Simulation summary

crystal; system; theory; remark; ΔΦ_Bn (top interface, vs. stoichiometric interface) [eV]
short-circuited RuAl(110)/Hf0.5Zr0.5O2(001)/RuAl(110) capacitor with a ferroelectric Pca2_1 film; d = 8 cation planes, ordered, CsCl-type RuAl strained to the film, ideal abrupt interfaces, one domain, P counted from cubic fluorite, top-interface coverage of 1/2 added H per outermost cation, polarized toward the top interface; RPBE on r2SCAN+rVV10 geometries; not checked against measurements; 0.22
a shorted capacitor of polar (Pca21) Hf0.5Zr0.5O2 (001) between W(110) electrodes; 8 cation planes thick, ordered alloy, bcc W strained to fit the film, abrupt single-domain model, polarization counted from cubic fluorite, with Zr in place of all the outermost cations at its top interface, polarized toward the top interface; LDA on r2SCAN+rVV10 geometries; not checked against measurements; 0.07
orthorhombic (Pca2_1) ZrO2(001) ferroelectric capacitor with Mo(110) electrodes at zero bias; 8 cation planes, bcc Mo electrodes strained to the film, abrupt interfaces, single domain, P relative to cubic fluorite, top interface with 1/2 O removed and 1/2 F added per outermost cation, P pointing toward the top interface; TASK on r2SCAN+rVV10 geometries; not checked against measurements; 0.27